When F on O's site next to Sr on Zr's site in monoclinic ZrO2 (P21/c) (charge 0, spin 1/2, on the O site with 3 Zr at a mean 2.09 Å, about C1 symmetry, nucleus: O with 2 Zr at 2.05 to 2.12 Å, 1 O at 2.09 Å and 1 Sr at 2.38 Å, with the most spin) is calculated with PBEsol on HSE06 geometries (remark: this charge is never the stable one), the isotropic hyperfine interaction with the oxygen-17 nucleus is -37.2 MHz, the A_dip(¹⁷O) (A∥ = A_iso + 2A_dip) is -75.7 MHz, the ¹⁷O quadrupole coupling constant is -7.24 MHz and the Voronoi atomic spin population ρ is 0.483 electrons.
We ran HSE06-D3(BJ)//r2SCAN+rVV10 on the etch step (*Ge)2(*GeH)Ge• + FNO(g) → (*Ge)2(*GeH)GeF + NO(g) (the dangling bond taking F from FNO) on hydrogen-passivated Ge(100)-2×1 surface with one hydrogen atom on each dimer atom (1.28 nm² cell) (remark: this method missed its lab check on barriers; no saddle was found; semilocal DFT tends to lower or remove radicals' barriers; the barrier from the intact adsorbed state is unknown) and found that its max(E_later − E_earlier) over all pairs of states on the reaction pathway, desorption included is 0.17 eV.
When the ligand transfer F* + SiCl3(CH3) → Cl* + SiFCl2(CH3), which hands Cl to a top Zr atom (originally bonded to 6 F) on β-ZrF4(-111) (1.80 nm² cell) is calculated with transition-state theory on rev-vdW-DF2//r2SCAN+rVV10 (remark: r2SCAN+rVV10 missed its lab check on barriers), the log10 of the rate in s⁻¹ at which a free site reacts over the barrier with the gas at 1 Torr, 150 °C is -6.6, the log10 of the rate in s⁻¹ at which a free site reacts over the barrier with the gas at 1 Torr, 250 °C is -5.3, the log10 of the rate in s⁻¹ at which a free site reacts over the barrier with the gas at 1 Torr, 350 °C is -4.4, the base-10 logarithm of the forward rate constant in s⁻¹ at 150 °C, with the adsorbed state as the initial state is 0.5, the base-10 logarithm of the forward rate constant in s⁻¹ at 250 °C, with the adsorbed state as the initial state is 2.6 and the base-10 logarithm of the forward rate constant in s⁻¹ at 350 °C, with the adsorbed state as the initial state is 4.1.
We ran DD-r2SCAN on an interstitial H atom (Hᵢ) in CdTe (net spin 1 μB at charge 0 and 0 μB at charge -1) (remark: one charge is never the lowest (negative U)) and found that its mass-weighted atomic displacement between the relaxed 0 and -1 charge states is 17.75 amu^½ Å and its largest shift in atomic position between the relaxed 0 and -1 charge states is 2.52 angstrom.
When the ligand transfer F* + HCOOH → HCOO* + HF, which hands HCOO to a top Li atom (originally bonded to 5 F) on LiF(100) (1.18 nm² cell) is calculated with ωB97M-V//r2SCAN+rVV10 (remark: not checked against measurements), the E_ads before reaction (negative = bound) is -0.58 eV.
We ran DFT-r2SCAN on an In atom (bonded to 6 O; 3.46 Å from the defect) at an O vacancy holding one H (charge +1; as H on metal; the missing O was bonded to 4 In; nearest metals In at 2.0 Å, In at 2.3 Å, In at 2.5 Å, In at 2.9 Å and Zn at 3.4 Å) in amorphous indium zinc oxide with an atomic In:Zn ratio of 5:1 (remark: such values missed their lab check, which had only other elements; a learned potential made the glass) and found that its QCC C_Q for In-115 is -135 MHz and its electric field gradient asymmetry parameter is 0.70.
When the band of the Si-O stretch of O bonded to Hf and Si (one mode per cell) at the reacting site after the step O-H* + HfCp(NMe2)3 → O-Hf(NMe2)3* + CpH on α-cristobalite SiO₂(101) slab bearing 4.9 single silanols (≡Si-OH) per square nanometer of surface (1.6 nm² cell) is calculated with r2SCAN+rVV10 (remark: the product may have lower forms), the mean bond length ⟨r⟩ of the stretching bonds is 1.592 angstrom, the interatomic force constant along the bond axis, from the Cartesian Hessian is 29.0 eV/Å² and the proportion of the band due to the named motion is 54 %.
We ran r2SCAN on r2SCAN+rVV10 geometries on a C atom (bonded to 2 H and O, and to O of the surface) of intact adsorbed HCHO on clean α-Al₂O₃(0001) (coverage 0.73 per nm²) and found that its C Bader charge (ground state) is 0.94 e, its final-state Bader charge of C, including the core-hole charge is -0.11 e and its gain in QTAIM electron population of the adsorbate due to the core hole (exaggerates the charge transfer) is 0.54.
We ran DFT-HSE06 on Ag on Zn's site next to a vacancy of O in wurtzite ZnO (P63mc) (in its lowest form at each charge) (remark: not checked against measurements) and found that its CTL (+1/-1) referenced to the valence band edge, cell volume changed hydrostatically by -1.5% is 1.580 eV, its CTL (+1/-1) referenced to the valence band edge, cell volume changed hydrostatically by +1.5% is 1.801 eV, its Fermi level above EV at which the stable charge state changes between +1 and -1, with -2% biaxial strain in the (001) plane is 1.526 eV, its Fermi level above EV at which the stable charge state changes between +1 and -1, with +2% biaxial strain in the (001) plane is 1.895 eV, its defect level E(+1/-1) − Ev in the most stable orientation, uniaxially stressed along [100] to -1% strain is 1.651 eV and its defect level E(+1/-1) − Ev in the most stable orientation, uniaxially stressed along [100] to +1% strain is 1.707 eV.
When an O vacancy near the interface of GeO2 on Ge(110) (4.4 Å into the amorphous GeO2 from interface 1, at a site bonded to 2 Ge) is calculated with HISS (remark: one site in one model; a metastable level in HSE06; the same calculation in HSE06 missed its lab check), the ε(+2/+1) − E_VBM, Ge is 0.22 eV.
When Ru occupying an interfacial Si site in the coherent C54 TiSi₂(001)/O-terminated α-quartz SiO₂(0001) heterostructure (one solute atom per 0.59 nm², matched at 1:1 surface cells, rotated by 0.1°, SiO2 strained by -2.9% and -3.4%, with a the shortest axis and c the longest) is calculated with RPBE (remark: the same calculation in r2SCAN missed its lab check; an idealized interface, with no sites tried inside the SiO2; may depend strongly on the coverage; the conductor would break within itself first; the fracture surfaces are metastable; the bare oxygen-rich face may have a lower form), the effect of solute on work of separation, per solute atom, Rice-Wang (positive = cohesion-enhancing, negative = embrittling), TiSi₂-side fracture surface carrying the solute is -0.24 eV.
We ran DFT-r2SCAN on an O atom (bonded to 2 Ga and 1 Zn; 3.23 Å from the defect) at an O vacancy (charge +2; the missing O was bonded to 3 Ga; nearest metals Ga at 1.7 Å, Ga at 2.4 Å, Ga at 2.7 Å, Ga at 2.9 Å and Ga at 3.2 Å) in amorphous gallium zinc oxide with an atomic Ga:Zn ratio of 5:1 (remark: not checked against measurements; a learned potential made the glass; without the cell's charged background, about 0.2 eV higher per unit of positive charge; with the core hole its sign may differ) and found that its O 1s binding energy shift without final-state effects, relative to the O average in the defect-free film is 0.08 eV and its initial-state O 1s core-level binding energy shift relative to the same atom in the defect-free structure is -0.02 eV.